DFT results

According to DFT (PBEsol), Sn5Si9 (#44) has a calculated density of 4.085 g/cc, an average distance from each atom to its closest neighbor of 2.482 Å, an a-axis lattice constant of 4.058 Å, a b-axis length of 4.128 Å, a c-axis lattice parameter of 41.06 Å and a mean distance between the tin site and the 4 closest atoms of 2.676 Å.

At the DFT (PBE) level, CaMnS3 (#87) shows a calculated density of 3.353 g/cc, an average distance from each atom to its closest neighbor of 2.456 Å, an a-axis lattice constant of 5.862 Å, a c-axis lattice parameter of 11.02 Å and a mean distance between the sulfur site and the 2 closest atoms of 2.425 Å.

At the DFT-LDA level, RuPdIrSi6 (#156) shows a calculated density of 6.968 g/cc, an average distance from each atom to its closest neighbor of 2.417 Å, an a-axis lattice constant of 3.992 Å, a c-axis lattice parameter of 9.810 Å and a mean distance between the iridium site and the 8 closest atoms of 2.446 Å.

According to PBE+D3(BJ), Nb2S3Te (P-3m1) has a calculated density of 5.588 g/cc, an average distance from each atom to its closest neighbor of 2.518 Å, an a-axis lattice constant of 3.380 Å, a c-axis lattice parameter of 24.60 Å and a mean distance between the niobium site and the 6 closest atoms of 2.549 Å.